When tetragonal AgAuIn₄ in I422, #97 is calculated with WC (remark: doubtful), the DOS within ~0.4 eV of EF is 0.342 states/eV per atom.

When the (11-20) surface of Sc3C in R-3m (8.2 Å film) is calculated with r2SCAN+rVV10, the DOS within ~0.2 eV of EF is 1.076 states/eV per atom.